## Cs₂KH₆N₃ (Cm)
HISS+SOC results
remark: doubtful: the cell and its end members may not have kept one structure
energy of mixing ΔE_mix (reference states: CsH₂N and KH₂N, both in space group Cm): 3.622 meV per atom